DFT results

crystal  case  theory  remark  E_seg vs. substitutional solute in bulk Al (E_seg < 0: segregation favored) [eV]
Ti at the Σ5 (310)[001] symmetric tilt grain boundary in fcc Al  most stable interstitial site, one solute atom per 1.01 nm²  r2SCAN meta-GGA  this method missed its lab check; may depend on the cell's size  0.72